(111)-oriented diamond with hydrogen termination (one H per topmost C), band of the rock of CH3 bonded to N (the highest in wavenumber of 4 such; 3 modes per cell) at the reacting site after the step C-H* + Hf(NMe2)4 → C-Hf(NMe2)3* + HNMe2, A_cell = 0.9 nm² by rev-vdW-DF2 (remark: not checked against measurements; the product may have lower forms) -> infrared intensity per cell for polarization perpendicular to the surface 9.3 km/mol
polar o-phase (Pca21) ZrO2 (100) film with 6 layers of metal ions and vacuum on both sides, polar axis c, 1×2 cell, bare, doped with 1 N for O and 1 F for O per 51 Å² cell, dopants in the outermost cation layer by r2SCAN+rVV10 (remark: not checked against measurements) -> mean cation-only coordination number of N 4, mean N bond distance 2.180 Å, average Bader effective charge of N -1.67 e, mean cation-only coordination number of F 2, mean F bond distance 2.230 Å, average Bader effective charge of F -0.81 e
N segregant at the Ti-terminated Cu(111)/TiN(111) coincidence interface, substituting for Cu on the interface plane, one solute atom per 0.66 nm², matched at 4:3 surface cells, rotated by 30°, TiN strained by -2.4% and -2.4% by r2SCAN (remark: not checked against measurements; an idealized interface, with no sites tried inside the TiN) -> impurity segregation energy, bulk Cu interstitial site as zero (negative = exothermic segregation) -1.60 eV
a single Nb adatom at a close-packed step of Ir(100) by PBEsol -> total-energy difference, adatom at the base of the step minus adatom on the terrace -0.379 eV
MgO (Fm-3m), N on O's site next to interstitial H, charge +1, Cs but nearly C3v symmetry, local vibrational mode: the highest of 3, mainly a stretch of N-H by r2SCAN -> harmonic vibrational wavenumber 3310 cm^-1, harmonic LVM frequency ω after D-for-H substitution at the defect 2421 cm^-1, harmonic frequency ω with nitrogen-15 substituted for the defect's nitrogen-14 atom 3303 cm^-1
clean Pd(111), ordered monolayer of the amine C18H39N (R-NH2 → RNH2*, R = octadecyl), 3.81 molecules/nm², 1 per cell by BEEF-vdW on rev-vdW-DF2 geometries (remark: this kind of calculation missed its lab check; r2SCAN+rVV10's magnetism here may be an artefact; such changes were mostly too negative) -> work-function modification Δϕ due to the coating -2.64 eV
InGaZnO4 quenched into the amorphous state at 3 K ps⁻¹, O atom (neighbours Ga at 1.88 Å (which has 4 O), Zn at 1.93 Å (4 O), Zn at 2.08 Å (4 O), Zn at 2.11 Å (4 O); 2.5 Å from the defect) at an O vacancy (charge +2; the missing O was bonded to 1 In, 1 Ga and 2 Zn; nearest metals Zn at 2.1 Å, In at 2.2 Å, Zn at 2.3 Å, Ga at 2.6 Å and Ga at 3.6 Å) by r2SCAN with a full core hole (remark: such values missed their lab check; a learned potential made the glass; includes a lasting rearrangement of the glass) -> O K-edge onset energy relative to that of the same atom in the defect-free cell -0.10 eV, shift in the center of gravity of the O K-edge absorption relative to the same atom without the defect -0.05 eV
wurtzite BeO (P63mc), interstitial H, net spin 1 μB at charge 0 and 0 μB at charge -1 by HISS (remark: one charge is never the lowest (negative U); such values missed their lab check) -> E(q = 0, Req of q = -1) − E(q = 0, Req of q = 0) 2.68 eV, mean number of phonons emitted (Huang–Rhys factor) on relaxing in charge state 0 from the charge -1 geometry 27, ħω_eff, charge state q = 0, along the 0/-1 configuration coordinate 95 meV, E(q = -1, Req of q = 0) − E(q = -1, Req of q = -1) 2.71 eV, mean number of phonons emitted (Huang–Rhys factor) on relaxing in charge state -1 from the charge 0 geometry 26, ħω_eff, charge state q = -1, along the 0/-1 configuration coordinate 100 meV
the fourth transition state in the aqueous cleavage of the Si-N bond of Si(NH2)F2-N(SiH3)2 (a cluster model of silicon nitride) by HF with H3PO4, 3 further explicit waters, etchant at 1 mol/L, its parts already together, associative path; at this point: Si-N breaks by B3LYP-D4/C-PCM -> interatomic distance r(Si-N) for the bond to the departing group 3.165 Å, imag. freq. (abs. value) 54 cm^-1
hafnon (hafnium silicate), P–P complex (P_{Si}–P_{Si}), charge +1, spin 1/2, about C1 symmetry, nucleus: P with 4 O at 1.60 to 1.68 Å, part of the defect and with the most spin by PBEsol on HSE06 geometries (remark: this charge is never the stable one) -> spin density integrated over the atom's Voronoi cell 0.441 electrons
SiO2(101) surface (α-cristobalite) bearing 4.9 OH/nm² as single silanols, reaction O-VOCl2* + H2O + H2O → O-VOCl(OH)* + HCl + H2O (co-reactant's ligand exchange; following O-H* + VOCl3 → O-VOCl2* + HCl; the grafted V is bonded to one O of the surface), lateral cell area of 1.63 nm² by rev-vdW-DF2//r2SCAN+rVV10 (remark: not checked against measurements) -> pre-reaction co-adsorption energy of both molecules, negative for binding -1.10 eV, overall reaction energy, from separated reactants to separated products 0.07 eV, reaction energy from separated reactants to adsorbed products, before desorption -0.60 eV, total desorption energy of the two gaseous products 0.67 eV
amorphous In-Ga-Zn-O (In:Ga:Zn = 1:1:4), O atom (bonded to 1 Ga and 2 Zn at 1.81 to 1.91 Å), non-defective cell, melt-quench realization 6 by r2SCAN with semicore states (remark: such values missed their lab check; a learned potential made the glass) -> ¹⁷O C_Q 4.84 MHz
amorphous In-Zn mixed oxide with a molar In-to-Zn ratio of 1:2, O atom (bonded to 2 In and 2 Zn; 3.39 Å from the defect) at interstitial H (charge +1; as a hydroxyl; nearest metals Zn at 2.4 Å, Zn at 2.5 Å, Zn at 2.5 Å, In at 2.6 Å and Zn at 2.6 Å) by HSE06 on r2SCAN geometries (remark: such values missed their lab check; a learned potential made the glass) -> ¹⁷O C_Q 2.27 MHz
one Sc atom on substrate-free monolayer 1H-MoSe2 with an isolated O_Se point defect in the top Se sublayer, binding site reached from above, in-plane periodic sheet, 81 atoms per cell excluding the adatom by HSE06+rVV10 on r2SCAN+rVV10 geometries -> energy of the highest occupied state referenced to the atom-side vacuum level -4.35 eV, E_LUMO vs. vacuum level on the side with the atom -3.63 eV
reaction MnI(CO)3(g) → MnI(CO)2(g) + CO(g) by CCSD(T)//ωB97X-D3(BJ) (remark: not checked against measurements; some of this molecule's thresholds have a large triples correction; a ground state's spin is unsure) -> BDE at 0 K 1.21 eV
O3 on GaN(0001) carrying Cl at a 3:4 ratio to the top Ga atoms, undissociated, 0.95 molecules/nm² by r2SCAN+rVV10 (remark: not checked against measurements; distant slab atoms move, so it may depend on the cell's size; the slab has an unscreened polarization field; at best metastable, as a reacted form is lower in r2SCAN+rVV10) -> adsorption energy, negative when adsorption is favourable -0.32 eV